Relaxed structures from a DFT study of Li on Al's site next to Sc on Al's site in AlN (P63mc)

They can include metastable forms, forms that only their symmetry keeps from distorting, and reference structures, such as a clean host or a free molecule. Many lattices were held, and may come from another functional. Learned potentials proposed many of the starting structures, and made any amorphous part.

A supercell with the defect (78 Al, 1 Li, 80 N and 1 Sc atoms, charge +1, net moment 3 μB), relaxed in HSE06:
160
Lattice="-12.4285 0 0 6.2142 -5.3817 9.9579 -1.5536 13.4542 0" pbc="T T T"
Al -12.414 1.847 0.013
Al -9.313 1.795 0.007
Al -3.124 1.841 0.006
Al -10.862 4.493 0.003
Al -7.767 4.479 0.005
Al -4.669 4.495 0.001
Al -12.419 7.153 0.011
Al -9.316 7.174 0.006
Al -6.226 7.161 0.008
Al -3.107 7.169 0.006
Al -4.694 9.829 0.012
Al -10.863 9.859 0.014
Al -7.771 9.867 0.001
Al -9.313 12.564 0.015
Al -6.252 12.554 0.008
N -10.873 -0.899 1.886
N -7.765 -0.893 1.908
N -4.661 -0.897 1.903
N -9.32 1.789 1.901
N -6.212 1.79 1.898
N -3.108 1.798 1.903
N 0 1.799 1.905
N -10.874 4.483 1.903
N -7.768 4.484 1.917
N -4.66 4.484 1.9
N -1.555 4.484 1.899
N -9.32 7.175 1.917
N -6.219 7.171 1.919
N -3.107 7.175 1.901
N 0 7.169 1.907
N -10.874 9.868 1.907
N -7.768 9.871 1.902
N -4.663 9.864 1.904
N -1.551 9.864 1.883
N -1.55 -0.898 1.992
Al -10.877 0.893 2.484
Al -7.765 0.899 2.493
Al -4.657 0.897 2.491
Al -1.554 0.907 2.51
Al -9.328 3.579 2.479
Al -6.205 3.58 2.478
Al -3.106 3.59 2.493
Al -0.003 3.591 2.492
Al -10.88 6.274 2.484
Al -7.772 6.277 2.486
Al -4.654 6.274 2.479
Al -1.556 6.275 2.487
Al -9.32 8.979 2.484
Al -6.216 8.976 2.482
Al -3.104 8.973 2.484
Al -0.002 8.969 2.482
Al -10.874 11.667 2.486
Al -7.767 11.666 2.494
Al -4.666 11.658 2.51
Al -1.541 11.653 2.503
N -9.322 -1.783 4.384
N -6.214 -1.785 4.392
N -3.114 -1.797 4.404
N 0.009 -1.8 4.401
N -7.767 0.903 4.393
N -4.657 0.899 4.391
N -1.555 0.907 4.405
N 1.55 0.897 4.387
N -9.329 3.581 4.38
N -6.205 3.584 4.381
N -3.107 3.589 4.394
N -0.004 3.588 4.39
N -7.775 6.28 4.435
N -4.657 6.273 4.38
N -1.559 6.275 4.385
N 1.547 6.274 4.389
N -9.321 8.982 4.389
N -6.215 8.977 4.381
N -3.107 8.971 4.388
N -0.003 8.971 4.381
Al -7.767 4.463 4.907
Al -9.343 7.19 4.926
Al -6.2 7.184 4.908
Al -7.769 -0.892 4.976
Al -4.659 -0.893 4.982
Al -1.551 -0.897 4.967
Al 1.552 -0.894 4.981
Al -9.326 1.786 4.974
Al -6.209 1.788 4.975
Al -3.106 1.795 4.984
Al -0.001 1.793 4.981
Al -4.655 4.481 4.976
Al -1.555 4.484 4.978
Al 1.547 4.474 4.966
Al -3.105 7.178 4.969
Al -0.014 7.18 4.959
Al -7.762 9.881 4.967
Al -4.657 9.869 4.979
Al -1.554 9.866 4.983
Al 1.541 9.88 4.96
N -7.765 4.248 6.815
N -6.019 7.288 6.816
N -6.201 -3.566 6.864
N -3.098 -3.579 6.88
N -0.003 -3.588 6.882
N 3.083 -3.56 6.856
N -7.77 -0.894 6.878
N -4.653 -0.894 6.881
N -1.551 -0.897 6.875
N 1.546 -0.892 6.879
N -6.204 1.776 6.877
N -3.104 1.793 6.886
N -0.003 1.788 6.881
N 3.099 1.778 6.877
N -4.654 4.479 6.882
N -1.554 4.485 6.882
N 1.543 4.463 6.865
N -3.1 7.179 6.869
N -0.028 7.186 6.855
N 2.898 7.3 6.856
Li -7.746 6.261 7.298
Al -6.209 -1.766 7.47
Al -3.097 -1.782 7.47
Al -0.004 -1.794 7.468
Al 3.096 -1.768 7.47
Al -7.767 0.896 7.471
Al -4.646 0.889 7.476
Al -1.553 0.89 7.47
Al 1.539 0.89 7.475
Al -6.15 3.542 7.506
Al 3.046 3.545 7.5
Al -3.095 3.577 7.476
Al -0.018 3.569 7.474
Al -4.599 6.245 7.505
Al 1.447 6.222 7.473
Al -1.563 6.275 7.473
Al -6.211 9.043 7.502
Al -3.104 8.971 7.472
Al -0.005 8.977 7.467
Al 3.099 9.098 7.472
N 4.665 -4.312 9.327
N -7.619 6.192 9.282
N 1.415 6.192 9.327
N -4.663 -4.476 9.379
N -1.552 -4.484 9.37
N 1.56 -4.485 9.368
N -6.199 -1.757 9.368
N -3.103 -1.796 9.374
N -0.002 -1.793 9.373
N 3.093 -1.76 9.366
N -4.648 0.896 9.376
N -1.558 0.886 9.377
N 1.547 0.905 9.375
N 4.661 0.903 9.369
N -6.182 3.552 9.38
N -3.103 3.582 9.375
N -0.021 3.558 9.373
N 3.1 3.587 9.377
N -4.621 6.269 9.378
N -1.575 6.277 9.367
Al 4.695 4.454 9.931
Al -6.175 7.162 9.933
Sc 3.131 7.166 9.868
Al 0.002 -3.587 9.956
Al 4.659 -0.889 9.957

A supercell with the defect (78 Al, 1 Li, 80 N and 1 Sc atoms, charge +1, net moment 1 μB), relaxed in HSE06:
160
Lattice="-12.4285 0 0 6.2142 -5.3817 9.9579 -1.5536 13.4542 0" pbc="T T T"
Al -12.444 1.847 0.014
Al -9.305 1.836 0.004
Al -3.114 1.799 0.008
Al -7.755 4.493 0.007
Al -4.663 4.477 -0.001
Al -1.564 4.498 0.002
Al -12.431 7.17 0.006
Al -9.311 7.16 0.008
Al -6.211 7.174 0.006
Al -3.118 7.156 0.01
Al -10.843 9.829 0.012
Al -7.763 9.865 -0.001
Al -4.671 9.862 0.014
Al -9.284 12.552 0.008
Al -6.221 12.565 0.015
N -7.767 -0.897 1.903
N -4.662 -0.894 1.907
N -1.555 -0.897 1.887
N -9.321 1.795 1.901
N -6.215 1.788 1.897
N -3.108 1.793 1.902
N -0.001 1.801 1.906
N -10.878 4.483 1.896
N -7.764 4.487 1.919
N -4.658 4.48 1.9
N -1.555 4.486 1.9
N -9.316 7.17 1.918
N -6.212 7.176 1.917
N -3.107 7.171 1.906
N -0.001 7.176 1.9
N -10.873 9.865 1.903
N -7.767 9.871 1.9
N -4.66 9.869 1.906
N -1.556 9.863 1.886
N -10.88 -0.898 1.994
Al -10.878 0.906 2.51
Al -7.769 0.897 2.49
Al -4.66 0.899 2.492
Al -1.553 0.895 2.486
Al -9.329 3.586 2.479
Al -6.206 3.578 2.476
Al -3.102 3.585 2.489
Al -0.004 3.592 2.494
Al -10.883 6.274 2.477
Al -7.762 6.28 2.486
Al -4.653 6.271 2.481
Al -1.552 6.277 2.488
Al -9.319 8.977 2.48
Al -6.213 8.981 2.482
Al -3.104 8.97 2.482
Al -0.004 8.973 2.484
Al -10.869 11.659 2.51
Al -7.766 11.666 2.493
Al -4.659 11.668 2.487
Al -1.568 11.653 2.504
N -9.314 -1.795 4.405
N -6.214 -1.785 4.391
N -3.105 -1.784 4.385
N -0.011 -1.8 4.401
N -7.769 0.903 4.392
N -4.659 0.9 4.392
N -1.551 0.897 4.387
N 1.551 0.908 4.404
N -9.33 3.588 4.381
N -6.206 3.582 4.378
N -3.101 3.585 4.389
N -0.001 3.59 4.394
N -7.758 6.283 4.435
N -4.651 6.272 4.386
N -1.548 6.276 4.385
N 1.549 6.273 4.378
N -9.32 8.979 4.379
N -6.213 8.984 4.386
N -3.104 8.97 4.382
N 0.001 8.972 4.388
Al -7.767 4.465 4.904
Al -9.336 7.185 4.904
Al -6.188 7.192 4.918
Al -7.768 -0.891 4.982
Al -4.657 -0.893 4.976
Al -1.552 -0.893 4.981
Al 1.549 -0.897 4.965
Al -9.325 1.792 4.979
Al -6.212 1.787 4.975
Al -3.102 1.789 4.976
Al -0.003 1.795 4.982
Al -4.652 4.472 4.964
Al -1.553 4.485 4.977
Al 1.548 4.482 4.976
Al -3.093 7.18 4.958
Al -0.002 7.179 4.968
Al -7.773 9.881 4.965
Al -4.647 9.881 4.96
Al -1.553 9.866 4.982
Al 1.55 9.87 4.977
N -7.771 4.249 6.813
N -5.995 7.305 6.847
N 2.908 7.292 6.811
N -6.227 -3.566 6.863
N -3.082 -3.561 6.857
N 0.003 -3.59 6.882
N 3.1 -3.577 6.878
N -7.773 -0.888 6.88
N -4.656 -0.898 6.88
N -1.546 -0.89 6.88
N 1.548 -0.899 6.873
N -6.208 1.779 6.878
N -3.101 1.785 6.878
N -0.002 1.794 6.884
N 3.098 1.78 6.879
N -4.65 4.462 6.863
N -1.553 4.485 6.881
N 1.547 4.482 6.881
N -3.08 7.185 6.854
N -0.007 7.18 6.868
Li -7.782 6.267 7.316
Al -6.22 -1.765 7.469
Al -3.093 -1.769 7.473
Al 0.001 -1.795 7.467
Al 3.1 -1.778 7.467
Al -7.772 0.899 7.473
Al -4.648 0.889 7.473
Al -1.548 0.895 7.475
Al 1.541 0.884 7.47
Al -6.154 3.546 7.502
Al 3.043 3.545 7.507
Al -3.089 3.567 7.472
Al -0.011 3.578 7.475
Al -4.551 6.22 7.474
Al 1.492 6.247 7.506
Al -1.543 6.275 7.472
Al -3.101 8.975 7.467
Al -0.001 8.973 7.472
Al 3.104 9.046 7.503
Al -6.206 9.102 7.473
N -4.666 -4.314 9.326
N -7.917 6.192 9.271
N -4.523 6.192 9.327
N -1.56 -4.488 9.367
N 1.554 -4.483 9.37
N 4.663 -4.475 9.379
N -6.23 -1.757 9.365
N -3.091 -1.761 9.372
N -0.001 -1.797 9.372
N 3.106 -1.792 9.367
N -4.658 0.903 9.373
N -1.544 0.896 9.379
N 1.547 0.886 9.373
N 4.655 0.907 9.37
N -6.208 3.588 9.378
N -3.087 3.558 9.372
N -0.001 3.583 9.374
N 3.075 3.555 9.38
N -1.532 6.277 9.366
N 1.516 6.271 9.377
Al 4.625 4.462 9.933
Sc -6.244 7.162 9.871
Al 3.074 7.16 9.934
Al -0.001 -3.59 9.955
Al -4.662 -0.891 9.955
